Sr2MgPd4Si3 (space group P-4m2)
functional: r2SCAN
CIELAB lightness L*: 82
colour parameter a*: -2
b* (CIELAB color): 15
chroma C*: 15

Zr3Al (space group P63/mmc)
functional: r2SCAN
CIELAB lightness L*: 79
colour parameter a*: 1
b* (CIELAB color): -2
chroma C*: 2

ScMgPt4Ga2 (space group P4/mmm)
functional: r2SCAN
CIELAB lightness L*: 80
colour parameter a*: 1
b* (CIELAB color): 8
chroma C*: 8

Ti3CuN (space group Cmcm)
functional: r2SCAN
CIELAB lightness L*: 76
colour parameter a*: 3
b* (CIELAB color): 4
chroma C*: 5